Task: estimate the r²SCAN result for AgAsO2 in P2_1/m (remark: doubtful: it relaxed to a cell whose proportions differ from the given one's by over 8%).
Answer: maximum zone-centre phonon frequency ω_max of the modelled cell 807.4 cm-1

Task: estimate the r²SCAN result for InGaY2N4 in R3m (uniaxial strain ∥ [11-20]: +3.6%) (remark: without LO-TO splitting).
Answer: highest Γ-point phonon frequency 657 cm-1

Q: What does r²SCAN give for rhombohedral perovskite LaGaO3 (uniaxial strain ∥ [0001]: -3%)?
A: The lowest zone-centre optic mode frequency (negative when imaginary) is 83.26 cm-1, the average κL at 300 K is 6.005 W/m·K, the κL (⊥ c, 300 K) is 5.639 W/m·K, the κph ∥ c at 300 K is 6.736 W/m·K and the mean κ_lat of the monoisotopic crystal at T = 300 K is 6.016 W/m·K.

Q: What does AK13 give for RbK2TlI4 in P2/m (remark: doubtful)?
A: The CBM effective mass is 1.40 mₑ.

Q: What does r²SCAN give for β-LuBO3?
A: The bulk modulus is 161 GPa.

Task: estimate the SevenNet-l3i5+D3(BJ) (machine-learned potential) result for LuScSe2BrCl in Pmm2.
Answer: bulk modulus 30 GPa

Q: What does HSE give for LiFeF6 in R-3 (strained +1.8% in shear between [0001] and [11-20]) (remark: without LO-TO splitting)?
A: The highest Γ-point phonon frequency is 684 cm-1.

Q: What does optPBE-vdW give for TaMnFeSn in F-43m?
A: The calculated Eg^dir is 0.244 eV.

Task: estimate the SG4 result for rock-salt HfN in Fm-3m (+5.4% shear strain between [110] and [001]).
Answer: lowest zone-centre optic mode frequency (negative when imaginary) 509.4 cm-1

Task: estimate the HSE result for A15 Cr3Pt in Pm-3n (remark: without LO-TO splitting).
Answer: highest Γ-point phonon frequency 226 cm-1

Q: What does r²SCAN give for TiRhAg2 in I4/mmm (remark: without LO-TO splitting)?
A: The highest Γ-point phonon frequency is 228 cm-1.

Q: What does LDA give for ZrTaHf2 in Fm-3m?
A: The electronic density of states near the Fermi level (within about 0.2 eV) is 1.713 states/eV per atom and the average Fermi velocity is 3.974 10⁵ m/s.

Q: What does PBEsol+DMFT give for NiSe2 in P-3m1 ((0001)-plane biaxial strain: -2.4%)?
A: The highest long-lived on-site d-electron moment in the paramagnetic (PM) phase is 0.084 μ_B, the largest equal-time local magnetic moment of any d shell is 1.087 μ_B and the quasiparticle mass renormalization is 1.125.

Q: What does LDA give for LiSrP in P6_3/mmc?
A: The formation energy is -1.06 eV atom⁻¹.

Q: What does PET-MAD-S 1.6 (machine-learned potential) give for Hg2SnGeP4 in I-4?
A: The elastic stiffness constant C44 is 42.50 GPa, the Poisson's ratio (Voigt–Reuss–Hill average) is 0.297, the vL (polycrystal) is 4.182 km/s, the polycrystalline shear wave velocity is 2.246 km/s and the Debye temperature from elastic wave velocities is 259.3 K.

Q: What does r2SCAN-L give for Hf4AuC2As in P-6m2?
A: The volume is 16.1 Å3/atom.